Relaxed structures from a DFT study of interstitial O near the interface of GeO2 on Ge(001)

They can include metastable forms and reference structures, such as a clean host or a free molecule. Learned potentials proposed many of the starting structures, and made any amorphous part.

A periodic cell (Ge124H6O64, charge -2), relaxed in r2SCAN:
194
Lattice="11.3532 0 0 0 11.3532 0 0.4811 -0.3806 28.5721" pbc="T T T"
O 5.028 4.839 0.118
H 4.388 9.283 0.053
O 5.822 0.563 0.572
O 3.173 2.838 0.828
O 8.588 8.243 0.806
H 11.179 5.432 1.01
Ge 2.043 7.438 1.235
Ge 7.234 1.374 1.286
Ge 9.77 9.493 1.315
Ge 1.977 1.652 1.424
Ge 4.297 4.036 1.516
Ge 10.204 4.365 1.508
Ge 3.876 9.165 1.468
Ge 7.464 7.113 1.654
Ge 0.219 8.4 2.632
Ge 0.195 2.755 2.749
Ge 2.951 5.649 2.731
Ge 3.07 11.179 2.686
Ge 8.612 11.201 2.653
Ge 5.938 2.787 2.818
Ge 5.745 8.357 2.852
Ge 8.765 5.597 3.013
Ge 4.505 1.256 4.147
Ge 10.085 1.269 4.088
Ge 1.54 9.88 4.137
Ge 1.569 4.204 4.185
Ge 7.198 9.862 4.168
Ge 7.28 4.169 4.308
Ge 4.408 6.909 4.272
Ge 10.238 7.052 4.253
Ge 3.037 2.727 5.527
Ge 8.723 2.69 5.604
Ge 2.975 8.423 5.579
Ge 8.694 8.458 5.563
Ge 0.129 11.254 5.585
Ge 5.828 5.543 5.706
Ge 0.217 5.586 5.681
Ge 5.864 11.254 5.659
Ge 1.586 1.332 6.966
Ge 10.12 4.138 7.033
Ge 7.288 7.023 7.008
Ge 4.415 9.818 7.021
Ge 10.084 9.843 7.044
Ge 7.301 1.305 7.062
Ge 4.413 4.099 7.068
Ge 1.624 7.003 7.077
Ge 2.991 -0.095 8.4
Ge 0.197 2.728 8.445
Ge 8.683 5.577 8.414
Ge 5.857 8.411 8.447
Ge 8.694 -0.107 8.501
Ge 5.861 2.705 8.47
Ge 3.027 5.561 8.491
Ge 0.159 8.405 8.454
Ge 7.28 4.167 9.846
Ge 1.605 9.829 9.838
Ge 4.406 1.291 9.857
Ge 10.145 1.312 9.894
Ge 1.593 4.134 9.903
Ge 4.471 6.98 9.897
Ge 10.087 6.972 9.868
Ge 7.255 9.822 9.906
Ge 0.218 -0.136 11.29
Ge 5.785 -0.127 11.295
Ge 3.03 2.712 11.317
Ge 8.714 2.777 11.259
Ge 5.871 5.535 11.312
Ge 11.502 5.557 11.293
Ge 3.034 8.435 11.271
Ge 8.679 8.384 11.312
Ge 7.206 1.385 12.59
Ge 1.6 7.002 12.643
Ge 1.645 1.247 12.74
Ge 7.258 6.956 12.746
Ge 10.147 9.802 12.698
Ge 4.435 4.143 12.757
Ge 10.112 4.146 12.76
Ge 4.394 9.83 12.794
Ge 8.633 -0.049 13.898
Ge 11.581 2.672 14.101
Ge 2.972 5.598 14.093
Ge 0.256 8.379 14.144
Ge 5.85 2.697 14.174
Ge 8.699 5.584 14.192
Ge 5.789 8.342 14.159
Ge 3.016 -0.11 14.317
Ge 7.33 9.829 15.314
Ge 10.072 1.227 15.386
Ge 1.689 4.067 15.497
Ge 7.268 4.135 15.584
Ge 10.241 6.92 15.587
Ge 4.286 6.997 15.637
Ge 4.562 1.239 15.738
Ge 1.591 9.76 15.757
Ge 9.183 8.891 16.557
Ge 10.886 10.721 16.716
Ge 8.949 2.851 16.814
Ge 11.422 5.204 16.917
Ge 5.65 5.428 16.905
Ge 3.357 3.012 17.014
Ge 6.062 11.053 16.951
O 10.093 4.1 17.268
Ge 3.002 8.411 17.334
O 4.465 4.294 17.594
H 6.988 0.574 17.795
O 6.38 6.519 18.084
O 8.417 8.806 18.157
O 10.676 0.082 18.331
H 0.636 5.54 18.272
O 8.461 2.167 18.355
O 2.349 2.614 18.367
O 2.067 7.414 18.537
Ge 4.761 9.699 18.524
O 4.109 -0.211 19.251
O 10.662 7.42 19.276
O 6.716 4.015 19.495
O 1.037 9.711 19.6
Ge 9.16 8.287 19.654
O 5.546 8.64 19.692
Ge 8.151 3.085 19.83
Ge 6.309 7.042 19.778
Ge 0.923 7.973 19.758
Ge 10.986 10.726 19.896
O 4.594 2.337 20.018
Ge 2.686 2.949 20.114
O 9.547 4.057 20.203
O 1.009 3.644 20.354
O 7.951 7.32 20.413
O 3.494 4.481 20.54
O 9.684 9.716 20.53
Ge 5.242 4.11 20.587
Ge 4.072 0.598 20.842
O 11.286 0.702 20.924
O 5.567 5.946 20.867
O 2.523 1.448 21.068
O 7.971 1.912 21.112
Ge 10.934 3.864 21.255
O 1.195 7.601 21.442
O 5.608 0.558 21.76
O 3.553 10.416 21.761
O 10.887 5.38 22.121
Ge 6.566 1.95 22.166
O 5.873 3.547 22.172
O 5.691 8.495 22.544
Ge 11.152 1.081 22.613
O 10.646 2.742 22.583
Ge 0.387 6.73 22.739
Ge 4.412 9.657 23.03
O 9.971 -0.031 23.226
O 3.394 2.7 23.557
O 10.401 7.575 23.565
H 3.746 3.581 23.736
O 7.655 6.457 23.686
Ge 6.061 7.232 23.709
O 1.135 0.929 23.752
O 7.075 1.581 23.807
O 4.609 6.212 23.917
O 1.643 6.349 23.905
O 3.196 8.731 23.939
O 5 10.775 24.283
Ge 2.046 2.196 24.529
Ge 3.152 7.078 24.458
Ge 6.529 0.152 24.634
Ge 9.197 6.748 24.554
O 7.879 10.369 24.697
O 1.033 3.591 24.836
Ge 9.483 -0.259 24.886
O 10.015 5.284 25.108
O 5.972 8.218 25.174
O 10.476 9.819 25.559
H 9.507 0.992 25.737
Ge 11.257 4.35 25.91
O 2.73 1.502 25.993
O 8.715 7.646 26.004
O 3.049 6.903 26.22
O 6.393 0.724 26.305
Ge 7.069 8.033 26.487
O 1.718 10.125 26.553
O 10.421 3.044 26.762
Ge 11.488 9.473 26.901
O 11.716 7.749 27.02
Ge 2.637 0.153 27.067
O 0.892 5.139 27.144
O 6.395 6.635 27.305
Ge 1.728 6.683 27.357
O 6.872 9.456 27.498
Ge 5.928 10.956 27.534
O 8.133 4.362 27.644
O 4.177 10.831 27.555
Ge 9.39 3.245 28.174
Ge 6.967 5.428 28.426
O 10.763 9.978 28.427
O 1.759 0.688 28.496
O 8.648 1.669 28.508

A periodic cell (Ge124H6O64, charge -1, net moment 1 μB), relaxed in r2SCAN:
194
Lattice="11.3532 0 0 0 11.3532 0 0.4811 -0.3806 28.5721" pbc="T T T"
H 4.389 9.276 0.046
O 5.03 4.836 0.114
O 5.82 0.558 0.576
O 3.174 2.838 0.828
O 8.589 8.243 0.803
H 11.183 5.428 1.004
Ge 2.041 7.435 1.224
Ge 7.232 1.373 1.278
Ge 9.771 9.493 1.304
Ge 1.976 1.651 1.413
Ge 4.298 4.036 1.51
Ge 10.203 4.363 1.495
Ge 3.876 9.161 1.461
Ge 7.464 7.11 1.641
Ge 0.221 8.399 2.625
Ge 8.614 11.202 2.647
Ge 0.194 2.755 2.74
Ge 2.95 5.652 2.726
Ge 3.071 11.176 2.676
Ge 5.94 2.786 2.815
Ge 5.747 8.355 2.844
Ge 8.766 5.595 3.004
Ge 4.506 1.254 4.136
Ge 10.087 1.268 4.08
Ge 1.542 9.88 4.127
Ge 1.569 4.202 4.174
Ge 10.239 7.051 4.242
Ge 7.199 9.862 4.157
Ge 7.283 4.168 4.3
Ge 4.41 6.908 4.263
Ge 3.038 2.725 5.521
Ge 8.725 2.689 5.599
Ge 2.975 8.423 5.572
Ge 8.694 8.456 5.556
Ge 0.132 11.253 5.578
Ge 5.83 5.543 5.7
Ge 0.219 5.587 5.675
Ge 5.865 11.253 5.652
Ge 1.587 1.33 6.958
Ge 10.123 4.137 7.024
Ge 7.29 7.022 7.001
Ge 4.417 9.817 7.011
Ge 10.085 9.843 7.033
Ge 7.301 1.303 7.053
Ge 4.415 4.098 7.058
Ge 1.627 7.002 7.069
Ge 2.993 -0.096 8.397
Ge 0.199 2.726 8.442
Ge 8.688 5.577 8.412
Ge 0.161 8.407 8.45
Ge 5.859 8.411 8.443
Ge 8.697 -0.109 8.497
Ge 5.862 2.705 8.467
Ge 3.029 5.559 8.487
Ge 7.281 4.168 9.839
Ge 1.605 9.831 9.832
Ge 4.407 1.29 9.851
Ge 10.146 1.31 9.886
Ge 1.595 4.133 9.896
Ge 4.472 6.982 9.888
Ge 10.091 6.974 9.861
Ge 7.257 9.821 9.898
Ge 0.218 -0.135 11.294
Ge 5.788 -0.127 11.296
Ge 3.029 2.709 11.321
Ge 8.715 2.776 11.26
Ge 5.874 5.539 11.313
Ge 11.508 5.559 11.294
Ge 3.035 8.434 11.274
Ge 8.682 8.383 11.313
Ge 7.214 1.377 12.588
Ge 1.605 7.002 12.643
Ge 1.646 1.242 12.741
Ge 4.442 4.14 12.748
Ge 7.261 6.96 12.743
Ge 10.155 9.792 12.695
Ge 10.116 4.147 12.751
Ge 4.396 9.83 12.789
Ge 8.638 -0.058 13.909
Ge 11.584 2.678 14.114
Ge 2.982 5.596 14.104
Ge 5.855 2.693 14.178
Ge 8.705 5.584 14.2
Ge 5.792 8.343 14.17
Ge 0.261 8.373 14.157
Ge 3.017 -0.113 14.326
Ge 7.323 9.833 15.324
Ge 10.075 1.228 15.384
Ge 1.686 4.079 15.502
Ge 7.267 4.139 15.576
Ge 10.237 6.924 15.596
Ge 4.283 7.009 15.64
Ge 4.565 1.238 15.733
Ge 1.592 9.761 15.761
Ge 9.175 8.895 16.579
Ge 10.882 10.728 16.738
Ge 8.943 2.846 16.83
Ge 11.422 5.209 16.946
Ge 5.657 5.432 16.928
Ge 3.355 3.011 17.028
Ge 6.058 11.058 16.97
O 10.102 4.088 17.248
Ge 2.998 8.413 17.36
O 4.461 4.3 17.59
H 6.987 0.584 17.806
O 6.376 6.53 18.096
O 8.412 8.801 18.173
O 10.674 0.09 18.345
H 0.626 5.516 18.312
O 8.447 2.171 18.364
O 2.347 2.605 18.37
O 2.055 7.409 18.539
Ge 4.761 9.703 18.547
O 4.113 -0.197 19.248
O 10.66 7.42 19.278
O 6.709 4.023 19.496
O 1.032 9.711 19.587
Ge 9.161 8.286 19.672
O 5.552 8.645 19.705
Ge 8.144 3.096 19.845
Ge 6.309 7.045 19.8
Ge 0.918 7.975 19.771
Ge 10.989 10.73 19.912
O 4.585 2.347 20.016
Ge 2.681 2.952 20.123
O 9.551 4.061 20.187
O 1.001 3.64 20.337
O 7.952 7.315 20.428
O 3.485 4.49 20.532
O 9.687 9.717 20.54
Ge 5.232 4.111 20.595
Ge 4.069 0.601 20.851
O 11.287 0.707 20.934
O 5.558 5.947 20.876
O 2.518 1.448 21.07
O 7.971 1.925 21.124
Ge 10.934 3.871 21.252
O 1.194 7.617 21.453
O 5.61 0.565 21.753
O 3.559 10.41 21.75
O 10.889 5.397 22.096
Ge 6.563 1.955 22.178
O 5.866 3.551 22.177
O 5.689 8.49 22.541
Ge 11.145 1.093 22.624
O 10.645 2.756 22.582
Ge 0.384 6.736 22.746
Ge 4.411 9.653 23.029
O 9.957 -0.013 23.231
O 3.387 2.702 23.536
O 10.396 7.578 23.565
O 7.653 6.457 23.687
Ge 6.059 7.231 23.713
O 1.131 0.934 23.753
O 7.067 1.583 23.816
H 3.784 3.554 23.758
O 4.609 6.211 23.921
O 1.64 6.348 23.909
O 3.192 8.729 23.933
O 4.995 10.777 24.276
Ge 2.052 2.197 24.525
Ge 3.152 7.077 24.457
Ge 6.524 0.149 24.637
Ge 9.194 6.748 24.556
O 7.874 10.368 24.701
O 1.04 3.592 24.838
Ge 9.476 -0.256 24.891
O 10.021 5.284 25.098
O 5.971 8.225 25.173
O 10.473 9.818 25.552
H 9.5 0.989 25.75
Ge 11.258 4.349 25.905
O 2.748 1.5 25.983
O 8.714 7.642 26.008
O 3.047 6.907 26.22
O 6.384 0.721 26.308
Ge 7.068 8.035 26.485
O 1.717 10.127 26.545
O 10.421 3.042 26.755
Ge 11.487 9.477 26.893
O 11.712 7.753 27.025
Ge 2.639 0.153 27.058
O 0.886 5.14 27.145
O 6.388 6.636 27.299
Ge 1.722 6.683 27.348
O 6.869 9.453 27.503
Ge 5.923 10.951 27.535
O 8.133 4.361 27.634
O 4.172 10.826 27.564
Ge 9.388 3.242 28.161
Ge 6.966 5.427 28.413
O 10.764 9.983 28.422
O 1.757 0.694 28.485
O 8.645 1.668 28.502

A periodic cell (Ge124H6O64, charge -2), relaxed in r2SCAN:
194
Lattice="11.3532 0 0 0 11.3532 0 0.4811 -0.3806 28.5721" pbc="T T T"
O 5.034 4.819 0.132
H 4.39 9.281 0.051
O 5.814 0.55 0.541
O 3.165 2.834 0.838
O 8.594 8.236 0.811
H 11.18 5.419 1.02
Ge 2.032 7.434 1.232
Ge 7.214 1.356 1.269
Ge 9.773 9.485 1.331
Ge 1.97 1.642 1.421
Ge 4.292 4.026 1.527
Ge 10.199 4.353 1.508
Ge 3.873 9.158 1.463
Ge 7.467 7.107 1.657
Ge 0.215 8.388 2.646
Ge 2.943 5.644 2.731
Ge 3.063 11.168 2.683
Ge 8.599 11.194 2.651
Ge 0.188 2.742 2.75
Ge 5.932 2.769 2.819
Ge 5.741 8.348 2.85
Ge 8.763 5.586 3.017
Ge 4.497 1.243 4.148
Ge 10.075 1.259 4.089
Ge 1.537 9.872 4.142
Ge 1.562 4.194 4.185
Ge 7.191 9.853 4.17
Ge 7.274 4.156 4.306
Ge 4.402 6.902 4.272
Ge 10.234 7.039 4.262
Ge 3.031 2.716 5.528
Ge 8.717 2.682 5.607
Ge 2.971 8.415 5.583
Ge 8.687 8.448 5.567
Ge 0.122 11.245 5.587
Ge 5.822 5.532 5.704
Ge 0.213 5.573 5.688
Ge 5.857 11.244 5.662
Ge 1.579 1.322 6.97
Ge 10.114 4.127 7.038
Ge 7.281 7.013 7.011
Ge 4.41 9.809 7.027
Ge 10.078 9.834 7.047
Ge 7.294 1.296 7.063
Ge 4.408 4.089 7.069
Ge 1.619 6.994 7.08
Ge 2.985 -0.104 8.405
Ge 0.192 2.718 8.45
Ge 8.678 5.568 8.418
Ge 8.688 -0.114 8.502
Ge 5.855 2.696 8.473
Ge 3.022 5.551 8.493
Ge 0.154 8.397 8.457
Ge 5.852 8.401 8.452
Ge 1.6 9.82 9.845
Ge 4.399 1.283 9.863
Ge 10.138 1.303 9.897
Ge 1.588 4.127 9.907
Ge 7.274 4.159 9.851
Ge 4.463 6.97 9.899
Ge 10.082 6.964 9.872
Ge 7.249 9.815 9.909
Ge 0.211 -0.143 11.294
Ge 5.78 -0.135 11.3
Ge 3.024 2.705 11.323
Ge 8.712 2.771 11.264
Ge 5.863 5.527 11.316
Ge 11.5 5.551 11.299
Ge 3.027 8.421 11.278
Ge 8.674 8.377 11.314
Ge 7.205 1.376 12.593
Ge 1.636 1.241 12.744
Ge 1.596 6.99 12.659
Ge 7.25 6.95 12.744
Ge 10.145 9.79 12.701
Ge 4.431 4.135 12.764
Ge 10.113 4.14 12.766
Ge 4.39 9.815 12.797
Ge 8.633 -0.06 13.898
Ge 11.576 2.663 14.115
Ge 2.975 5.59 14.113
Ge 5.851 2.692 14.176
Ge 8.693 5.583 14.187
Ge 5.786 8.332 14.167
Ge 0.25 8.372 14.158
Ge 3.004 -0.127 14.31
Ge 7.326 9.827 15.315
Ge 10.056 1.222 15.395
Ge 1.667 4.076 15.519
Ge 7.263 4.145 15.581
Ge 10.211 6.931 15.596
Ge 4.548 1.225 15.715
Ge 4.281 7 15.659
Ge 1.581 9.759 15.772
Ge 9.172 8.909 16.583
Ge 10.884 10.735 16.743
Ge 8.926 2.848 16.813
Ge 11.385 5.215 16.921
Ge 5.65 5.426 16.918
Ge 6.049 11.052 16.94
Ge 3.358 2.997 16.994
O 10.11 4.055 17.279
Ge 2.996 8.417 17.358
O 4.506 4.231 17.572
H 6.968 0.58 17.784
O 6.364 6.501 18.119
O 8.401 8.834 18.181
O 8.409 2.143 18.334
H 0.6 5.553 18.276
O 10.712 0.11 18.361
O 2.496 2.485 18.422
O 2.061 7.4 18.548
Ge 4.782 9.694 18.535
O 4.22 -0.202 19.306
O 10.648 7.442 19.272
O 6.813 4.086 19.57
O 1.053 9.703 19.602
Ge 9.156 8.316 19.673
O 5.553 8.63 19.702
Ge 6.316 7.037 19.809
Ge 0.915 7.968 19.766
Ge 8.164 3.01 19.855
Ge 11.023 10.738 19.92
Ge 2.596 2.942 20.141
O 9.617 3.942 20.148
O 1.041 3.7 20.427
O 3.682 4.28 20.402
O 7.96 7.33 20.431
O 5.271 2.103 20.504
O 9.706 9.741 20.544
Ge 5.418 4.119 20.742
Ge 4.235 0.488 20.949
O 5.558 5.974 20.928
O 11.407 0.689 20.962
O 2.732 1.466 21.043
O 8.004 1.854 21.139
Ge 10.909 3.846 21.298
O 1.177 7.571 21.443
O 3.487 10.395 21.822
O 5.701 0.239 21.98
Ge 6.455 1.884 22.036
O 10.843 5.384 22.101
O 6.044 3.63 22.325
O 10.676 2.721 22.616
O 5.647 8.481 22.559
Ge 11.181 1.055 22.652
Ge 11.708 6.723 22.75
Ge 4.391 9.653 23.09
O 10.023 -0.083 23.239
O 3.385 2.757 23.527
O 10.37 7.571 23.563
O 1.197 0.95 23.747
O 7.634 6.444 23.654
Ge 6.025 7.191 23.69
O 6.98 1.604 23.757
H 3.933 3.481 23.86
O 4.573 6.167 23.895
O 1.609 6.318 23.903
O 3.155 8.69 23.948
O 4.932 10.703 24.422
Ge 2.078 2.226 24.544
Ge 9.16 6.729 24.542
Ge 3.128 7.038 24.454
Ge 6.462 0.178 24.572
O 7.818 10.378 24.635
Ge 9.407 -0.254 24.871
O 1.034 3.596 24.856
O 10.004 5.269 25.074
O 5.925 8.145 25.174
O 10.359 9.838 25.636
H 9.427 1.031 25.67
Ge 11.234 4.35 25.908
O 2.776 1.551 26.008
O 8.677 7.606 25.999
O 3.032 6.845 26.217
O 6.387 0.73 26.275
Ge 7.034 8.012 26.477
O 1.662 10.211 26.478
O 10.407 3.037 26.757
Ge 11.47 9.511 26.899
O 11.73 7.788 26.983
Ge 2.639 0.177 27.051
O 0.828 5.162 27.16
O 6.37 6.637 27.343
Ge 1.702 6.687 27.351
O 6.845 9.449 27.468
Ge 5.914 10.959 27.489
O 8.133 4.364 27.646
O 4.158 10.826 27.559
Ge 9.383 3.237 28.171
Ge 6.964 5.419 28.437
O 1.756 0.696 28.485
O 8.645 1.662 28.509
O 10.813 9.979 28.468

A periodic cell (Ge124H6O64), relaxed in r2SCAN:
194
Lattice="11.3532 0 0 0 11.3532 0 0.4811 -0.3806 28.5721" pbc="T T T"
O 5.031 4.834 0.1
H 4.383 9.27 0.07
O 5.828 0.514 0.624
O 3.183 2.826 0.825
O 8.59 8.229 0.789
H 11.15 5.426 1.041
Ge 7.234 1.361 1.329
Ge 2.055 7.448 1.287
Ge 9.78 9.469 1.302
Ge 1.981 1.664 1.458
Ge 4.303 4.034 1.506
Ge 3.884 9.176 1.494
Ge 10.19 4.356 1.553
Ge 7.457 7.113 1.647
Ge 2.964 5.637 2.744
Ge 0.21 8.396 2.654
Ge 3.065 11.183 2.708
Ge 8.634 11.188 2.654
Ge 0.196 2.756 2.777
Ge 5.931 2.789 2.831
Ge 5.752 8.356 2.863
Ge 8.742 5.598 3.028
Ge 10.091 1.26 4.101
Ge 4.504 1.258 4.159
Ge 1.573 4.206 4.201
Ge 1.538 9.878 4.15
Ge 7.208 9.86 4.173
Ge 7.271 4.166 4.322
Ge 4.413 6.907 4.28
Ge 10.227 7.046 4.263
Ge 3.038 2.726 5.537
Ge 8.723 2.687 5.607
Ge 2.976 8.42 5.582
Ge 8.694 8.458 5.572
Ge 0.131 11.251 5.598
Ge 5.826 5.542 5.717
Ge 0.213 5.587 5.687
Ge 5.869 11.255 5.659
Ge 1.587 1.332 6.971
Ge 10.118 4.137 7.035
Ge 7.287 7.024 7.011
Ge 4.416 9.821 7.019
Ge 10.082 9.843 7.05
Ge 7.299 1.308 7.063
Ge 4.409 4.1 7.072
Ge 1.619 7.005 7.077
Ge 2.991 -0.093 8.4
Ge 0.197 2.729 8.442
Ge 8.684 5.581 8.414
Ge 5.856 8.415 8.441
Ge 8.69 -0.104 8.497
Ge 5.86 2.71 8.468
Ge 3.021 5.561 8.485
Ge 0.158 8.409 8.453
Ge 7.275 4.177 9.842
Ge 1.597 9.836 9.835
Ge 4.408 1.295 9.852
Ge 10.14 1.317 9.881
Ge 1.592 4.137 9.897
Ge 4.462 6.987 9.879
Ge 10.086 6.979 9.867
Ge 7.253 9.824 9.898
Ge 8.714 2.783 11.24
Ge 0.2 -0.132 11.282
Ge 5.788 -0.124 11.284
Ge 3.03 2.714 11.307
Ge 5.862 5.555 11.296
Ge 11.506 5.564 11.282
Ge 3.031 8.439 11.254
Ge 8.677 8.394 11.308
Ge 7.223 1.38 12.568
Ge 1.599 7.014 12.63
Ge 1.634 1.247 12.716
Ge 4.439 4.153 12.735
Ge 10.11 4.154 12.734
Ge 7.245 6.975 12.732
Ge 10.135 9.812 12.705
Ge 4.392 9.829 12.771
Ge 8.627 -0.035 13.92
Ge 5.876 2.709 14.126
Ge 11.57 2.673 14.071
Ge 2.978 5.612 14.071
Ge 0.249 8.383 14.134
Ge 8.688 5.593 14.151
Ge 5.796 8.376 14.158
Ge 2.994 -0.131 14.275
Ge 10.084 1.245 15.396
Ge 7.298 9.875 15.361
Ge 1.621 4.125 15.451
Ge 4.528 1.266 15.625
Ge 7.286 4.138 15.553
Ge 4.291 7.015 15.614
Ge 10.184 6.957 15.552
Ge 1.575 9.762 15.755
Ge 9.174 8.934 16.571
Ge 10.895 10.75 16.746
Ge 8.98 2.888 16.811
Ge 3.334 3.042 16.848
Ge 5.657 5.425 16.838
Ge 5.998 -0.192 16.946
Ge 11.369 5.265 16.876
Ge 3 8.39 17.301
O 10.138 4.089 17.372
O 4.472 4.258 17.495
H 6.905 0.68 17.812
O 6.486 6.343 18.113
H 0.667 5.658 18.178
O 8.465 8.797 18.199
O 8.484 2.143 18.348
O 2.53 2.419 18.302
O 10.741 0.103 18.385
Ge 4.726 9.715 18.452
O 2.177 7.415 18.614
O 10.757 7.427 19.315
O 3.852 10.89 19.445
O 6.597 3.771 19.492
O 5.706 8.708 19.53
Ge 6.437 7.133 19.679
Ge 9.257 8.291 19.667
O 1.109 9.72 19.659
Ge 8.139 2.978 19.834
Ge 1.012 7.981 19.807
Ge 2.494 2.985 19.949
Ge 11.05 10.726 19.935
O 0.943 3.725 20.224
O 9.445 4.041 20.275
O 3.702 4.207 20.254
O 8.056 7.259 20.373
Ge 5.388 4.37 20.632
O 9.745 9.72 20.569
O 5.597 6.087 20.815
Ge 3.781 0.251 21.021
O 11.456 0.667 20.994
O 2.725 1.625 20.999
O 7.893 1.842 21.141
Ge 10.891 3.902 21.245
O 5.426 0.642 21.473
O 1.28 7.619 21.498
O 10.94 5.434 22.032
Ge 6.439 1.9 22.121
O 5.753 3.516 22.125
O 4.957 8.663 22.154
O 3.086 10.568 22.244
O 6.317 8.225 22.403
O 10.722 2.766 22.554
Ge 11.186 1.09 22.663
Ge 0.463 6.718 22.774
O 9.944 0.052 23.26
Ge 4.115 9.692 23.345
O 3.376 2.709 23.557
O 10.487 7.523 23.633
O 1.167 0.955 23.788
O 6.876 1.564 23.765
O 1.758 6.225 23.848
O 7.781 6.239 23.827
Ge 6.228 7.061 23.763
H 3.88 3.467 23.878
O 4.673 6.205 23.855
O 3.102 8.671 24.321
O 4.977 10.807 24.358
Ge 2.083 2.198 24.607
Ge 3.203 6.94 24.556
Ge 6.531 0.147 24.711
Ge 9.307 6.691 24.66
O 7.889 10.397 24.689
Ge 9.508 -0.263 24.93
O 1.067 3.576 24.925
O 6.05 8.197 25.096
O 10.121 5.238 25.175
O 10.506 9.79 25.519
H 9.519 0.964 25.816
O 2.826 1.509 26.03
Ge 11.305 4.294 26.042
O 8.763 7.67 26.024
O 3.134 6.598 26.273
O 6.412 0.731 26.359
Ge 7.097 8.022 26.482
O 1.712 10.209 26.492
O 10.435 2.985 26.83
O 0.523 7.72 26.835
Ge 11.545 9.433 26.853
Ge 2.652 0.169 27.116
O 6.42 6.596 27.23
O 0.894 5.102 27.283
Ge 1.785 6.627 27.426
O 6.873 9.451 27.46
O 4.187 10.799 27.549
O 8.155 4.354 27.649
Ge 5.931 10.948 27.587
Ge 9.378 3.219 28.228
Ge 6.972 5.42 28.414
O 10.818 9.882 28.386
O 1.759 0.684 28.528
O 8.609 1.651 28.52
